Simulation summary

Sr<sub>3</sub>Lu<sub>4</sub>O<sub>9</sub> (space group No. 146)
functional: GW (G₀W₀@r2SCAN)
theoretical electronic band gap: 5.6 eV